Calculated properties

compound; system; functional; remark; migration barrier of the interstitial C (along [-101]) [eV]; migration barrier of the interstitial C (along [1-21]) [eV]
C diffusion along the coincidence interface between Rh (111) and the Ta-terminated (0001) face of WC-type TaN; periodic interface cell with 16:13 surface cells, 13.9° between the lattices, TaN strain 1.5% × 1.5%; r²SCAN; "this method missed its lab check; an idealized interface"; 2.12; 2.12